Simulation summary

YScAsTe (Cm) was studied in r2SCAN+D3(BJ)-ATM+SOC (remark: doubtful: it includes the strain energy of another functional's geometry), where its mixing energy relative to Sc2AsTe and Y2AsTe in the R-3m structure equals 16.89 meV/atom.